DFT results

layered perovskite Rb2NiF4 (spins parallel) was studied in EV93, where its magnetic moment per atom equals 0.29 μ_B/atom.
BeO in F-43m was studied in HSE06@PBE, where its calculated Eg (direct) equals 9.458 eV. In the lab, BeO (P63mc) shows a band gap of 10.6 eV.
monoclinic K2AgMnBr6 in #12 (spins alternating (010) planes) was studied in HSE06, where its magnetic moment per atom equals 0.00 μ_B/atom.
tetragonal NiPtCu6 in #123 was studied in PET-OMat-S (machine-learned potential), where its B0 equals 162 GPa.